DFT results

r2SCAN predicts that the hexagonal Bi1 Se2 Ti1 (11-20) surface in P-6m2 (5.2 Å thin film) has a net magnetic moment of 0.06 μB/atom.
HSE06 predicts that tetragonal Fe1 K1 O4 Rb1 Tl1 in I-4 (remark: not the ground state) has a net magnetic moment of 0.62 μB/atom.